DFT results

* rhombohedral intermetallic Ti$_3$TaCo$_8$ [No. 160]: DFT-PBEsol volume per atom 11.8 Å³ per atom